When a Zn atom (bonded to 4 O; 2.72 Å from the defect) at an O vacancy (charge 0; the missing O was bonded to 1 Ga and 3 Zn; nearest metals Ga at 1.6 Å, Zn at 1.7 Å, Zn at 1.8 Å, Zn at 2.7 Å and Zn at 3.0 Å) in amorphous indium gallium zinc oxide with an atomic ratio of In:Ga:Zn = 1:3:6 is calculated with r²SCAN (remark: not checked against measurements; a learned potential made the glass; with the core hole its sign may differ), the initial-state chemical shift of the Zn 1s binding energy from its mean in the defect-free film is 0.67 eV and the ΔEB(Zn 1s, initial state) with respect to the same site in the defect-free cell is 0.29 eV. We ran r2SCAN+rVV10 on In 3-atom cluster supported on TiN(111) with a complete F layer occupying the next layer of N sites (unreacted on the surface) (remark: this method missed its lab check; a larger cell may hold a lower, longer shape; an idealized termination) and found that its E(heaped or upright) − E(flat-lying) is 0.08 eV. When Si-site Zr adjacent to a K interstitial in alpha-quartz SiO2 [P3221, no. 154] (charge 0, spin 1/2, about C1 symmetry, nucleus: K with 8 O at 2.43 to 3.04 Å, part of the defect, 3.22 Å from the atom with the most spin) is calculated with HSE (remark: this charge is never the stable one), the quadrupole coupling constant CQ of ³⁹K is -5.06 MHz, the electric field gradient asymmetry parameter is 0.65, the spin-up minus spin-down electron count in the atom's Voronoi cell is 0.009 electrons, the Ns↑ − Ns↓ in the atom's PAW sphere is 0.001 electrons, the p contribution to the site's PAW-sphere spin magnetisation is 0.001 electrons and the d-orbital spin population in the atom's PAW sphere is 0.001 electrons. When N replacing O near the interface between an Al2O3 overlayer and GaN(0001) (a-Al2O3/GaN(0001) Ga-face, interface 1, 4.7 Å into the a-Al2O3, site bonded to 3 Al) is calculated with TASK (remark: one site in one model; shallow levels aren't counted), the equilibrium trap charge state with the Fermi level at Ev of GaN is 0.00 e and the charge state with the lowest formation energy for EF at the CBM of GaN is -1 e.